Computed values

We ran rev-vdW-DF2 on Al(CH3)2 adsorbed on (111)-oriented Al3Sc with Al/Sc termination after predeposition of 10.3 Sc atoms/nm² (1.16 nm² cell) and found that its shortest bond from adsorbate Al to surface Sc is 2.74 Å, its shortest bond from adsorbate C to surface Sc is 2.36 Å, its Al-C bond length within the adsorbate is 2.12 Å and its longest C-H bond length within the adsorbate is 1.12 Å.